{"formula": "CsAlSeS", "sg": "Ama2", "xc": "PET-OMAD-S (machine-learned potential)", "bulk modulus B0 [GPa]": 14}
{"formula": "SrCaSn", "sg": "#216", "xc": "PBEsol0", "bulk modulus B0 [GPa]": 32}
{"formula": "Sr₂CaZr₃N₆", "sg": "#12", "xc": "HSE03", "bulk modulus B0 [GPa]": 168}
{"formula": "LiTiRhPb", "sg": "#216", "xc": "PET-OMAD-S+D3(BJ) (machine-learned potential)", "bulk modulus B0 [GPa]": 141}
{"formula": "PtTe₂", "sg": "#205", "xc": "DFT-r2SCAN", "bulk modulus B0 [GPa]": 100}
{"formula": "OsSi2", "sg": "P4/mmm", "xc": "DFT-HSE06", "bulk modulus B0 [GPa]": 212}
{"formula": "Pd₅SbGe", "sg": "#123", "xc": "MACE-MPA-0 (machine-learned potential)", "bulk modulus B0 [GPa]": 135}
{"formula": "In3AlAs2Sb2", "sg": "Pmm2", "xc": "PET-OMAD-S (machine-learned potential)", "bulk modulus B0 [GPa]": 49}
{"formula": "AgPN₂", "sg": "#122", "xc": "DFT (LDA)", "bulk modulus B0 [GPa]": 217}
{"formula": "AgPd₃Al₃", "sg": "#44", "xc": "PET-OMAD-S (machine-learned potential)", "bulk modulus B0 [GPa]": 130}
{"formula": "RuPtAgAl", "sg": "#216", "xc": "DFT-HSE06", "bulk modulus B0 [GPa]": 198}
{"formula": "NiAg₃In₂", "sg": "#10", "xc": "SevenNet-l3i5 (machine-learned potential)", "bulk modulus B0 [GPa]": 92}